MACE-MPA-0 (machine-learned potential) run on CrRu5 [Cmmm] finished: compression modulus = 292 GPa
PET-OMat-S (machine-learned potential) run on Hf3VFe8 [R3m] (remark: without LO-TO splitting) finished: top zone-centre optical mode = 358 1/cm
AM05 run on Co2IrNi3Ga2 [P-4m2], ε_biax = +1.5% in the (001) plane finished: electronic DOS in a window of about ±0.2 eV centered on the Fermi energy = 1.017 states/eV per atom, spin polarisation near the Fermi level = -57.50 %, maximum atom-resolved spin moment = 1.520 Bohr magnetons
DFT-r2SCAN run on KGaBiH [P3m1] finished: compression modulus = 25 GPa
DFT-HSE06 run on Y3SiC [Pm-3m] finished: calculated electronic band gap = 0.00 eV
MEAM (force field) run on MnNi5Fe2 [I4/mmm], ε_biax = -3% in the (001) plane finished: energy difference ΔE with respect to the unstrained lattice = 21.30 meV per atom, average in-plane stress (σxx + σyy)/2 (tensile > 0) = -10.34 GPa
DFT-r2SCAN run on HfSi4C4Sn [Cm], ε_biax = +3% in the (001) plane finished: energy difference ΔE with respect to the unstrained lattice = 21.60 meV per atom, average in-plane stress (σxx + σyy)/2 (tensile > 0) = 7.851 GPa
PET-OMat-S (machine-learned potential) run on Mn6GaGe [P4/mmm], ε_biax = -1% in the (100) plane finished: energy difference ΔE with respect to the unstrained lattice = 0.700 meV per atom, average in-plane stress (σxx + σyy)/2 (tensile > 0) = -1.047 GPa
vdW-DF-C09 run on C2H6O6 [P2_1/c] finished: average electron effective mass = 3.66 m₀
r2SCAN+rVV10 run on GeBi2Sb2Se7 [P-3m1] finished: atomic volume = 27.0 Å³/atom
DFT-PBEsol run on RbIrS2 [P63/mmc] finished: θD^el = 300.4 K
PBEsol+D3(BJ)-ATM run on Ce2N2Cl5 [Cmmm] finished: heat of formation = -1.02 eV atom⁻¹